Within GGA-PBE, cubic DyMn4Sb12 [Im-3] is found to have an a of 9.318 Å.
Within GGA-PBEsol, hexagonal Nb5C6 [P63/mcm] (lattice fixed to that of Nb5N6) is found to have a D(E) averaged from about 0.4 eV below to about 0.4 eV above EF of 0.390 states/eV per atom.
orthorhombic Pb2BiNbO6 [Pmm2] was studied in HSE06@PBE, where its theoretical VBM–CBM gap equals 2.30 eV.
trigonal HfZrS2Se2 [P-3m1] (under uniaxial strain of +3% in the [1-100] direction) was studied in LDA (remark: doubtful: the gap is so narrow that the bands may be crossed or inverted), where its theoretical VBM–CBM gap equals 0.07 eV.
Within MACE-MPA-0 (machine-learned potential), cubic Cd2SnSiO6 [Fm-3m] is found to have a min. optical phonon freq. at Γ (imag. as negative) of -275.4 1/cm.
Experiment gives Zn0.6Mg0.4O (alloy, wurtzite, P63mc) an optical gap of 4.35 eV (film, 298 K, approximate, excitonic absorption edge, barrier layers, optical transmittance). Within HSE06@PBE, Mg2Zn3O5 [Imm2] (-4.5% uniaxial strain along [100]) is found to have a theoretical VBM–CBM gap of 3.30 eV.
Within RPBE, hexagonal aluminium nitride [P63/mmc] (NiAs-type input structure) is found to have a ΔE relative to the WZ phase of 332.0 meV per atom.
Within PW91, tetragonal HgZnSiTe4 [I-4] is found to have a theoretical smallest valence-to-conduction band gap at the same k-point of 1.091 eV.
hexagonal BaPd5 [P6/mmm] (strained +2.25% in shear between [11-20] and [1-100]) was studied in PET-MAD-S 1.6 (machine-learned potential), where its strain energy equals 1.057 meV per atom and its shear stress τ equals 0.797 GPa.
CsCl-type ScAl was studied in GGA-PBEsol, where its average volume per atom equals 18.7 A^3/atom.
Within PBEsol0, tetragonal Pb3ZrTi2O9 [P4/mmm] is found to have a theoretical VBM–CBM gap of 3.56 eV.
Within GGA-PBEsol, monoclinic CoNi2GeSi2 [Pm] ((001) biaxial strain, ε = -1.5%) is found to have a D(E) averaged from about 0.4 eV below to about 0.4 eV above EF of 0.280 states/eV per atom, a strain energy of 3.513 meV per atom and a half-trace of the in-plane stress tensor (compression negative) of -3.134 GPa.